{"compound": "Ni2InO4", "space_group": "I41/amd", "method": "vdW-DF-C09", "density of electronic states g(E) within roughly 0.4 eV on either side of the Fermi level [states/eV per atom]": 0.444, "degree of spin polarisation around E_F [%]": 71.80, "maximum site-projected spin moment [μ_B]": 1.120}
{"compound": "RhNaS₂", "space_group": "P3̄m1", "method": "r2SCAN", "ΔH_f [eV/atom]": -0.96}
{"compound": "(100) Sn₂PbTe₃ surface", "space_group": "Immm", "system": "4.5 Å thick film", "method": "r2SCAN", "ionization energy [eV]": 4.64}
{"compound": "La4GaSn3", "space_group": "Pmm2", "system": "Zn substituting for Sn (site 2 of 3), 1 in 12", "method": "vdW-DF-cx", "density of electronic states g(E) within roughly 0.4 eV on either side of the Fermi level [states/eV per atom]": 0.944}